{"formula": "hydroxylated anatase TiO2(001) slab with 4.7 terminally bound OH per nm² of surface", "case": "Xe atom (no bond to the surface) of reacted XeF2 (split into Xe (with no bond to the surface) and 2 × F (on Ti)), surface coverage 0.78 nm⁻²", "xc": "r²SCAN ΔSCF on r²SCAN+rVV10 geometries", "remark": "not checked against measurements; the real surface's full reconstruction is left out; other products may be lower", "core-level Xe 3d5/2 binding-energy shift (relative to Xe bonded to 2 F in gaseous XeF2) [eV]": -4.50, "initial-state part of the Xe 3d5/2 shift (relative to Xe bonded to 2 F in gaseous XeF2) [eV]": -3.56, "final-state (screening) part of the Xe 3d5/2 shift (relative to Xe bonded to 2 F in gaseous XeF2) [eV]": -0.94}
{"formula": "Si(111), with one Cl on each top Si atom", "case": "Xe atom (no bond to the surface) of reacted XeF2 (split into Xe (with no bond to the surface) and 2 × F (on Si)), coverage 0.87 per nm²", "xc": "HSE06 ΔSCF on r²SCAN+rVV10 geometries", "remark": "not checked against measurements; other products may be lower", "core-level Xe 3d5/2 binding-energy shift (relative to Xe bonded to 2 F in gaseous XeF2) [eV]": -4.75}